DFT (r2SCAN) predicts that SrCu$_5$Ga$_2$ (Immm, No. 71) has a mean Bader charge on strontium atoms of 1.35 e, a mean Bader charge on copper atoms of -0.23 e and a mean Bader charge on gallium atoms of -0.09 e.